formula; symmetry; case; theory; result
Hf2Si8Ti3W3; Pmm2; -; r2SCAN; DOS near EF (about ±0.4 eV) 0.461 states/eV per atom
Al3B3N4As2; P3m1; on the lattice of Al3B3N4P2; rev-vdW-DF2; DOS near EF (about ±0.4 eV) 0.126 states/eV per atom
sigma-phase AlTa2; -; uniaxially strained by +1% along [110], zero transverse strain; PBEsol; "DOS near EF (about ±0.4 eV) 0.634 states/eV per atom; E_strained − E_unstrained 1.623 meV/atom; uniaxial stress (+ tensile, − compressive) 3.167 GPa"
ordered Hf0.25Zr0.25Ti0.5W2; P3m1; -; r2SCAN+rVV10; DOS near EF (about ±0.4 eV) 0.510 states/eV per atom